Calculated properties

According to rev-vdW-DF2, the reaction Mo(NH2)(HI)I* → Mo(NH2)I* + HI* on Mo/N-terminated β-Mo2N(001) has a Mo–I distance in the transition state, breaking bond of 3.38 angstrom, an absolute value of the transition-state imaginary frequency, frozen slab of 34 cm-1, a net atomic Bader charges summed over the adsorbate in the transition state of -0.51 e and a change in forward activation energy on including zero-point energy of -0.02 eV.
At the rev-vdW-DF2 level, iodine loss from adsorbed MoOI (MoOI* → MoO* + I*) on the Mo/Si-terminated (110) slab of tetragonal MoSi₂ (remark: the saddle has no imaginary mode on a rigid slab) shows a Mo–I distance in the transition state, breaking bond of 4.89 angstrom, a net atomic Bader charges summed over the adsorbate in the transition state of -0.84 e and a change in forward activation energy on including zero-point energy of -0.01 eV.
At the rev-vdW-DF2 level, the reaction MoI3* → MoI2* + I* on Mo(110) (remark: the barrier may be too low, as DFT didn't follow the whole path) shows a Mo–I distance in the transition state, breaking bond of 3.53 angstrom, an absolute value of the transition-state imaginary frequency, frozen slab of 51 cm-1, a net atomic Bader charges summed over the adsorbate in the transition state of -1.10 e and a change in forward activation energy on including zero-point energy of -0.01 eV.
According to rev-vdW-DF2, the reaction MoI2* → MoI* + I* on Si-terminated Mo3Si(110) has a Mo–I distance in the transition state, breaking bond of 3.88 angstrom, an absolute value of the transition-state imaginary frequency, frozen slab of 29 cm-1, a net atomic Bader charges summed over the adsorbate in the transition state of -0.29 e and a change in forward activation energy on including zero-point energy of -0.01 eV.